[r²SCAN] InCo4Sc in P6_3mc, hexagonal: formation energy per atom = -0.18 eV atom⁻¹
[r2SCAN+rVV10] C16H11N3PtS4 in P-1, triclinic: formation energy per atom = 0.10 eV atom⁻¹